First-principles data

We ran r2SCAN on Al3SrB (space group P-1) and found that its ρ is 2.96 g/cm³, its E_compound − E_competing phases is 224 meV/atom, its cohesion energy is 3.85 eV atom⁻¹ and its DOS(EF) is 0.42 per eV per atom.
We ran r2SCAN on Zr3CoS6 (space group Cm) (remark: the magnetic order is undecided) and found that its maximum local magnetic moment is 1.41 Bohr magnetons and its magnetisation μ0M is 0.06 T.